{"formula": "bare TiN(100)", "case": "etch step O3(g) → O (on 1 Ti) + O2 (on 2 Ti) (O3 breaking its O-O bond), 1.16 nm² cell", "xc": "r2SCAN+rVV10", "O-O distance at the transition state (a bond that the reaction breaks) [Å]": 1.61, "lower bound on the transition state's imaginary frequency [cm-1]": 461}
{"formula": "uncovered Pt(111) surface", "case": "reaction O2 → O* + O* (dissociative adsorption), A = 1.07 nm² per surface cell", "xc": "r2SCAN+rVV10", "O-O distance at the transition state (a bond that the reaction breaks) [Å]": 1.93, "lower bound on the transition state's imaginary frequency [cm-1]": 557}